DFT results

| crystal | space group | case | method | result |
|---|---|---|---|---|
| cubic ordered AlSb0.25As0.75 | P-43m, no. 215 | C replacing Sb (CSb), under the most favorable growth conditions for the defect | r2SCAN+rVV10 with HSE06 band edges | energy of formation for net charge 0 with the electron chemical potential at the VBM 1.59 eV; energy of formation for net charge -1 with the electron chemical potential at the VBM 1.67 eV |
| tetragonal ordered AlSb0.5As0.5 | I-42d, no. 122 | Ni replacing Al (NiAl), under the most favorable growth conditions for the defect | r2SCAN+rVV10 with HSE06 band edges | energy of formation for net charge +2 with the electron chemical potential at the VBM 2.74 eV; energy of formation for net charge +1 with the electron chemical potential at the VBM 2.31 eV; energy of formation for net charge 0 with the electron chemical potential at the VBM 2.35 eV; energy of formation for net charge -1 with the electron chemical potential at the VBM 3.00 eV; energy of formation for net charge -2 with the electron chemical potential at the VBM 4.67 eV; energy of formation for net charge -3 with the electron chemical potential at the VBM 7.02 eV |
| tetragonal Ag2CdSiTe4 | I-42m, no. 121 | P replacing Si (PSi), under the most favorable growth conditions for the defect | r2SCAN+rVV10 with HSE06 band edges | energy of formation for net charge +1 with the electron chemical potential at the VBM 0.80 eV; energy of formation for net charge 0 with the electron chemical potential at the VBM 1.33 eV; energy of formation for net charge -1 with the electron chemical potential at the VBM 2.26 eV |
| HfZr3O8 | I-42m | Cl on O's site, site 8i at 0.25 0.25 0.85, in the growth that favours it most | r2SCAN with HSE06 band edges | energy of formation for net charge +1 with the electron chemical potential at the VBM -1.63 eV; energy of formation for net charge 0 with the electron chemical potential at the VBM 3.50 eV; energy of formation for net charge -1 with the electron chemical potential at the VBM 8.29 eV |
| CaAl2O4-II | - | H interstitial (H_i), under the most favorable growth conditions for the defect | r2SCAN with HSE06 band edges | energy of formation for net charge +1 with the electron chemical potential at the VBM -2.19 eV; energy of formation for net charge 0 with the electron chemical potential at the VBM 3.08 eV; energy of formation for net charge -1 with the electron chemical potential at the VBM 6.48 eV |
| bixbyite Dy2O3 | - | Cr replacing Dy (CrDy), Wyckoff position 8a at (0, 0, 0), chemical potentials most favourable to the defect | r2SCAN with HSE06 band edges | energy of formation for net charge +3 with the electron chemical potential at the VBM -1.97 eV; energy of formation for net charge +2 with the electron chemical potential at the VBM -1.45 eV; energy of formation for net charge +1 with the electron chemical potential at the VBM -0.41 eV; energy of formation for net charge 0 with the electron chemical potential at the VBM 1.35 eV; energy of formation for net charge -1 with the electron chemical potential at the VBM 5.98 eV; energy of formation for net charge -2 with the electron chemical potential at the VBM 11.43 eV |
| monoclinic SbAs3Se6 | P21/m, no. 11 | Sn replacing As (SnAs), 2e (0.91, 0.25, 0.15), under optimal growth conditions for forming this defect | r2SCAN+rVV10 with HSE06 band edges | energy of formation for net charge +1 with the electron chemical potential at the VBM 0.66 eV; energy of formation for net charge 0 with the electron chemical potential at the VBM 0.58 eV; energy of formation for net charge -1 with the electron chemical potential at the VBM 0.70 eV |
| orthorhombic ordered CdTe0.25Se0.75 | Pmm2, no. 25 | Te-on-Cd antisite defect (TeCd), Wyckoff position 1a at (0, 0, 0), chemical potentials most favourable to the defect | r2SCAN+rVV10 with HSE06 band edges | energy of formation for net charge +2 with the electron chemical potential at the VBM 0.80 eV; energy of formation for net charge +1 with the electron chemical potential at the VBM 1.04 eV; energy of formation for net charge 0 with the electron chemical potential at the VBM 1.64 eV; energy of formation for net charge -1 with the electron chemical potential at the VBM 3.08 eV; energy of formation for net charge -2 with the electron chemical potential at the VBM 4.59 eV |